{"formula": "adsorbate-free Si0.5Ge0.5(100) with p(2×2) dimer buckling", "case": "one impact of a neutral 25 eV Ar atom, incident along the normal, aimed at a point 0.1 Å from the middle of the widest gap between the top atoms, on a line that passes 0.51 Å from Ge 2.9 Å below the top and 1.52 Å from Ge 4.3 Å below the top, slab at 0 K, depths below the host's highest atom, negative above it", "xc": "r2SCAN molecular dynamics", "remark": "one trajectory, not a mean", "kinetic energy of the slab (at 39.6 fs) [eV]": 4.36, "kinetic energy of the slab (at 43.7 fs) [eV]": 8.19, "kinetic energy of the slab (at 66.9 fs) [eV]": 9.79, "kinetic energy of the slab (at 107.3 fs) [eV]": 7.75, "kinetic energy of the slab (at 142.5 fs) [eV]": 3.75, "kinetic energy of the slab (at 165.4 fs) [eV]": 3.89}
{"formula": "pristine W(100)", "case": "one impact of a neutral 8 eV He atom, θ = 0° from the surface normal, impact parameter b = 0.77 Å (W, top layer) and 1.23 Å (W, depth 1.5 Å), T_slab = 0 K, depth = 0 at the topmost host atom, negative above", "xc": "r2SCAN molecular dynamics", "remark": "one trajectory, not a mean", "kinetic energy of the slab (at 0.7 fs) [eV]": 0.00, "kinetic energy of the slab (at 4 fs) [eV]": 0.00, "kinetic energy of the slab (at 7.3 fs) [eV]": 0.00, "kinetic energy of the slab (at 10.8 fs) [eV]": 0.00, "kinetic energy of the slab (at 14.6 fs) [eV]": 0.10, "kinetic energy of the slab (at 16 fs) [eV]": 0.22}
{"formula": "rearranged form of amorphous SiO2 with F", "case": "one impact of a neutral 35 eV Ar atom, incident along the normal, aimed at a point 0.1 Å from the middle of the widest gap between the top atoms, on a line that passes 1.84 Å from F 0.5 Å below the top and 1.56 Å from O 1.2 Å below the top, slab at 0 K, depths below the host's highest atom, negative above it", "xc": "r2SCAN molecular dynamics", "remark": "the total energy wasn't well conserved; one trajectory, not a mean; a learned potential made the glass", "kinetic energy of the slab (at 411.3 fs) [eV]": 10.49, "kinetic energy of the slab (at 452.8 fs) [eV]": 9.51}
{"formula": "graphite(0001)", "case": "one impact of a neutral 14 eV Ar atom, incident at 45° from the normal, on a line that passes 2.00 Å from C at the top and 1.01 Å from C at the top, slab at 0 K, depths below the host's highest atom, negative above it", "xc": "r2SCAN molecular dynamics", "remark": "one trajectory, not a mean", "kinetic energy of the slab (at 145.6 fs) [eV]": 4.21}
{"formula": "Si(100)-(2×1), with one F on each dimer atom", "case": "one impact of a neutral 50 eV Ar atom, incident along the normal, on a line that passes 1.31 Å from Si 2.5 Å below the top and 0.63 Å from Si 3.9 Å below the top, slab at 0 K, depths below the host's highest atom, negative above it", "xc": "r2SCAN molecular dynamics", "remark": "one trajectory, not a mean", "kinetic energy of the slab (at 521 fs) [eV]": 6.16}
{"formula": "pristine Pt(111)", "case": "one impact of a neutral 14.3 eV Xe atom, polar angle of incidence 45°, impact parameters of 1.61 Å and 0.84 Å with respect to two first-layer Pt atoms, surface temperature 0 K, depth counted downward from the top host atom", "xc": "r2SCAN molecular dynamics", "remark": "one trajectory, not a mean", "kinetic energy of the slab (at 1.3 fs) [eV]": 0.00, "kinetic energy of the slab (at 16.5 fs) [eV]": 0.00, "kinetic energy of the slab (at 30.6 fs) [eV]": 0.00, "kinetic energy of the slab (at 44.8 fs) [eV]": 0.00, "kinetic energy of the slab (at 59 fs) [eV]": 0.01, "kinetic energy of the slab (at 74 fs) [eV]": 0.32}
{"formula": "pristine (-111) facet of m-HfO2", "case": "one impact of a neutral 15 eV Ar atom, incident along the normal, aimed at a point 0.1 Å from the middle of the widest gap between the top atoms, on a line that passes 0.30 Å from O 2.0 Å below the top and 1.78 Å from Hf 1.5 Å below the top, slab at 0 K, depths below the host's highest atom, negative above it", "xc": "r2SCAN molecular dynamics", "remark": "one trajectory, not a mean", "kinetic energy of the slab (at 50.9 fs) [eV]": 2.42, "kinetic energy of the slab (at 69.4 fs) [eV]": 3.59, "kinetic energy of the slab (at 82 fs) [eV]": 2.53, "kinetic energy of the slab (at 93.4 fs) [eV]": 2.29, "kinetic energy of the slab (at 104.3 fs) [eV]": 2.23, "kinetic energy of the slab (at 115.1 fs) [eV]": 2.88}
{"formula": "monolayer of MoS2", "case": "one impact of a neutral 25 eV Xe atom, incident along the normal, on a line that passes 1.44 Å from S at the top and 1.89 Å from S at the top, slab at 0 K, depths below the host's highest atom, negative above it", "xc": "r2SCAN molecular dynamics", "remark": "one trajectory, not a mean", "kinetic energy of the slab (at 1.3 fs) [eV]": 0.00, "kinetic energy of the slab (at 11.6 fs) [eV]": 0.00, "kinetic energy of the slab (at 22.3 fs) [eV]": 0.01, "kinetic energy of the slab (at 33.4 fs) [eV]": 0.23, "kinetic energy of the slab (at 45.7 fs) [eV]": 1.63, "kinetic energy of the slab (at 48.5 fs) [eV]": 2.08}